DFT results

Q: What does r2SCAN give for La6CoIn (space group C2/m)?
A: The mean Bader charge (La) is 0.53 e, the mean Bader charge (Co) is -1.56 e and the mean Bader charge (In) is -1.61 e.

Q: What does r2SCAN give for RbRuOsO6 (rubidium ruthenium osmium oxide) (space group #74)?
A: The mean Bader charge (Rb) is 0.92 e, the mean Bader charge (Ru) is 2.12 e, the mean Bader charge (Os) is 2.68 e and the mean Bader charge (O) is -0.95 e.